First-principles data

Crystal, Symmetry, System, Functional, Remark, Result
NaH3N3C3O3Cl, R3m, -, r2SCAN+D4, -, lowest zone-centre optic mode frequency (negative when imaginary) 47.61 cm^-1; direction-averaged optical dielectric constant 2.323; mean long-wavelength refractive index 1.524; double refraction (ne − no) -0.232
TaAg3Se2Te2, "Cmm2, orthorhombic", -, r2SCAN, -, lowest zone-centre optic mode frequency (negative when imaginary) 34.64 cm^-1; orientation-averaged phonon thermal conductivity at 300 K 1.891 W/m-K; average lattice thermal conductivity of the isotopically pure crystal at 300 K 1.898 W/m-K
Hf3GeO8, "Pmmm, orthorhombic", -, r2SCAN, -, lowest zone-centre optic mode frequency (negative when imaginary) 57.75 cm^-1
Au4ScHfMg2Sr2, "C222, orthorhombic", -, HSE06, -, lowest zone-centre optic mode frequency (negative when imaginary) 52.90 cm^-1
NiRh5, "P4/mmm, tetragonal", -, HSE06, -, lowest zone-centre optic mode frequency (negative when imaginary) 98.60 cm^-1
Al4V2Hf, "I4/mmm, tetragonal", -, PET-OMAD-S (machine-learned potential), -, lowest zone-centre optic mode frequency (negative when imaginary) 117.7 cm^-1
In5AgY, "P4/mmm, tetragonal", -, HSE06, -, lowest zone-centre optic mode frequency (negative when imaginary) 49.79 cm^-1
ZnFr2F5, "P4/mmm, tetragonal", "+2% strain along [110], no Poisson relaxation", HSE06, -, lowest zone-centre optic mode frequency (negative when imaginary) 37.29 cm^-1
Ge13C, "I-4m2, tetragonal", -2% equibiaxial strain in (001), r2SCAN, -, lowest zone-centre optic mode frequency (negative when imaginary) 51.87 cm^-1
ZnMg2I6, "C2/m, monoclinic", at the lattice parameters of Mg2CdI6, PET-OMat-S+D3(BJ) (machine-learned potential), -, lowest zone-centre optic mode frequency (negative when imaginary) 35.97 cm^-1
ordered W0.5Mo0.5Rh, "I4/mmm, tetragonal", -, PBEsol, -, lowest zone-centre optic mode frequency (negative when imaginary) 142.2 cm^-1; ab-plane electron-phonon resistivity at 300 K 6.627 micro-ohm cm; phonon resistivity ρph parallel to c at T = 300 K 6.546 micro-ohm cm; λep 0.323; electron MFP at 300 K 13.63 nm
Al4GaN2P3, "I-4m2, tetragonal", -3.6% equibiaxial strain in (001), PBEsol, -, lowest zone-centre optic mode frequency (negative when imaginary) 79.66 cm^-1
Zn3CdS3Te, "P3m1, trigonal", -0.75% strain applied along the [1-100] axis, HSE06, -, lowest zone-centre optic mode frequency (negative when imaginary) 40.30 cm^-1
SnNiO3, "R-3, rhombohedral", -, HSE06, -, lowest zone-centre optic mode frequency (negative when imaginary) 149.9 cm^-1
GeSc2Te4, "R-3m, rhombohedral", -, r2SCAN+rVV10, -, lowest zone-centre optic mode frequency (negative when imaginary) 44.29 cm^-1
Hf2SSe3, C2/m, -, PET-MAD-S 1.6+D3(BJ) (machine-learned potential), -, lowest zone-centre optic mode frequency (negative when imaginary) 43.69 cm^-1
ordered CdS0.5Te0.5, "Pmn21, orthorhombic", pressurized to 1.5 GPa, HSE06, -, lowest zone-centre optic mode frequency (negative when imaginary) 32.80 cm^-1
Pt10TaHf, "C2/m, monoclinic", -1% equibiaxial strain in (001), PBEsol, -, lowest zone-centre optic mode frequency (negative when imaginary) 75.31 cm^-1
GaCo4Fe3, "P4/mmm, tetragonal", -, r2SCAN, -, lowest zone-centre optic mode frequency (negative when imaginary) 161.6 cm^-1
Sn2AuIrMg4, "P-6m2, hexagonal", -, PBEsol, -, lowest zone-centre optic mode frequency (negative when imaginary) -43.46 cm^-1
SrPH, "R3m, rhombohedral", -, PBEsol, -, lowest zone-centre optic mode frequency (negative when imaginary) 162.9 cm^-1; direction-averaged optical dielectric constant 7.181; mean long-wavelength refractive index 2.680
PdRb2H6, "Fm-3m, cubic", pressurized to 3 GPa, r2SCAN, -, lowest zone-centre optic mode frequency (negative when imaginary) 92.76 cm^-1; direction-averaged optical dielectric constant 2.871; mean long-wavelength refractive index 1.694; double refraction (ne − no) 0.000
Ag2ZrLaSb2, "P-3m1, trigonal", -, PBEsol, -, lowest zone-centre optic mode frequency (negative when imaginary) 63.39 cm^-1
TiHf4S6Se4, "P3m1, trigonal", -0.5% strain applied along the [1-100] axis, rVV10, -, lowest zone-centre optic mode frequency (negative when imaginary) -56.25 cm^-1
TaLuSe4, "P2/c, monoclinic", -, HSE03, -, lowest zone-centre optic mode frequency (negative when imaginary) 50.03 cm^-1
ordered CdSe0.6Te0.4, "Imm2, orthorhombic", "+1.6% (010) biaxial strain, out-of-plane dimension fixed", PBEsol, -, lowest zone-centre optic mode frequency (negative when imaginary) 31.22 cm^-1
SbRh3, "Pm-3m, cubic", "+2.4% (001) biaxial strain, out-of-plane dimension fixed", PBEsol, -, lowest zone-centre optic mode frequency (negative when imaginary) 99.06 cm^-1
CoIr3, "Pm-3m, cubic", -, HSE06, "doubtful: a missing or small moment may come from starting with too little spin, or none", lowest zone-centre optic mode frequency (negative when imaginary) 114.2 cm^-1
MgPb2SSe2, "Imm2, orthorhombic", -, r2SCAN, -, lowest zone-centre optic mode frequency (negative when imaginary) -32.75 cm^-1
SnZnNa2Cl6, "R3, rhombohedral", -, PET-MAD-S 1.6 (machine-learned potential), -, lowest zone-centre optic mode frequency (negative when imaginary) 62.36 cm^-1
ordered Si0.5Ge0.125Sn0.375, "Pmm2, orthorhombic", "+1.6% (010) biaxial strain, out-of-plane dimension fixed", HSE06, -, lowest zone-centre optic mode frequency (negative when imaginary) 71.71 cm^-1
SnTi3, "Pm-3m, cubic", +0.5% strain applied along the [111] axis, PET-MAD-S 1.6 (machine-learned potential), -, lowest zone-centre optic mode frequency (negative when imaginary) 170.2 cm^-1